According to HSE06 on r²SCAN geometries, F dopant on the C sublattice at the Si core of the 90° Shockley partial on the basal plane in SiC in P6_3mc (4H polytype, Burgers vector 1/3⟨1-100⟩, line along ⟨11-20⟩, glide plane (0001), core structure: glide set, with the single-period reconstruction, one defect per 12.3 Å of line) (remark: the same calculation in r2SCAN missed its lab check in Si; the clean core has a lower form, which was corrected for) has a binding energy to the dislocation (positive if they attract, Fermi level 0.76 eV above the valence band) of 1.52 eV and a binding energy to the dislocation (positive if they attract, Fermi level 2.61 eV above the valence band) of 3.05 eV. According to DFT (r2SCAN), interstitial V at the Frank partial of interstitial type in Si in Fd-3m (Burgers vector 1/3⟨111⟩, line along ⟨110⟩, fault plane (111), core structure: 5/7 ring, with every atom fourfold, one defect per 15.4 Å of line) (remark: this method missed its lab check) has a binding energy to the dislocation (positive if they attract, Fermi level at mid-gap, charge 0 at the core and +1 in the bulk) of 0.61 eV, a binding energy to the dislocation (positive if they attract, charge +2) of 0.31 eV, a binding energy to the dislocation (positive if they attract, charge +1) of 0.47 eV and a binding energy to the dislocation (positive if they attract, charge 0) of 0.79 eV. According to DFT (r2SCAN), interstitial Be at the core of the 30° Shockley partial dislocation with As core atoms in GaAs in F-43m (Burgers vector 1/6⟨112⟩, line along ⟨110⟩, glide plane (111), core structure: glide set, with its core atoms paired along the line, one defect per 16.0 Å of line) (remark: this method missed its lab check in Si) has a binding energy to the dislocation (positive if they attract, Fermi level at mid-gap, charge 0 at the core and +2 in the bulk) of 1.97 eV and a binding energy to the dislocation (positive if they attract, charge 0) of 2.12 eV. At the DFT (r2SCAN) level, S on P's site at the In core of the perfect 60° dislocation in InP in F-43m (Burgers vector 1/2⟨110⟩, line along ⟨110⟩, glide plane (111), core structure: glide set, with a 5/7 ring and a single period, one defect per 16.7 Å of line) (remark: this method missed its lab check in Si; includes the potential of a charged line, which depends on the cell) shows a binding energy to the dislocation (positive if they attract, Fermi level 0.22 eV above the valence band) of 0.19 eV and a binding energy to the dislocation (positive if they attract, Fermi level 0.89 eV above the valence band) of 0.26 eV. At the HSE06 on r²SCAN geometries level, Mn substituting for Ge at the 30° Shockley partial in Ge in Fd-3m (Burgers vector 1/6⟨112⟩, line along ⟨110⟩, glide plane (111), core structure: glide set, with its core atoms paired along the line, one defect per 16.1 Å of line) (remark: the same calculation in r2SCAN missed its lab check in Si; an electronic state is unsure) shows a binding energy to the dislocation (positive if they attract, Fermi level 0.11 eV above the valence band) of 0.96 eV and a binding energy to the dislocation (positive if they attract, Fermi level 0.61 eV above the valence band) of 0.74 eV. According to HSE06 on r²SCAN geometries, interstitial Ni at the P core of the 90° Shockley partial in GaP in F-43m (Burgers vector 1/6⟨112⟩, line along ⟨110⟩, glide plane (111), core structure: glide set, with the double-period reconstruction, one defect per 15.4 Å of line) (remark: the same calculation in r2SCAN missed its lab check in Si; includes the potential of a charged line, which depends on the cell) has a binding energy to the dislocation (positive if they attract, Fermi level at mid-gap, charge -2 at the core and 0 in the bulk) of 1.12 eV. At the DFT (r2SCAN) level, indium on the boron sublattice at the B-core 30° Shockley partial dislocation in BAs in F-43m (Burgers vector 1/6⟨112⟩, line along ⟨110⟩, glide plane (111), core structure: glide set, with its core atoms paired along the line, one defect per 13.5 Å of line) (remark: this method missed its lab check in Si) shows a binding energy to the dislocation (positive if they attract, Fermi level 0.11 eV above the valence band) of 1.13 eV and a binding energy to the dislocation (positive if they attract, Fermi level 0.7 eV above the valence band) of 1.13 eV. At the HSE06 on r²SCAN geometries level, silicon on the gallium sublattice at the Ga-core 30° Shockley partial dislocation in GaSb in F-43m (Burgers vector 1/6⟨112⟩, line along ⟨110⟩, glide plane (111), core structure: glide set, with its core atoms paired along the line, one defect per 17.3 Å of line) (remark: the same calculation in r2SCAN missed its lab check in Si; includes the potential of a charged line, which depends on the cell; an electronic state is unsure) shows a binding energy to the dislocation (positive if they attract, Fermi level 0.1 eV above the valence band) of 0.55 eV and a binding energy to the dislocation (positive if they attract, Fermi level 0.69 eV above the valence band) of 0.55 eV.